According to revPBE, ordered Al<sub>1.5</sub>In<sub>0.5</sub>S<sub>3</sub> (#146) (remark: doubtful: it includes the strain energy of another functional's geometry) has an E<sub>mix</sub> (ref. Al<sub>2</sub>S<sub>3</sub> and In<sub>2</sub>S<sub>3</sub>, both R-3c) of 20.19 meV/atom.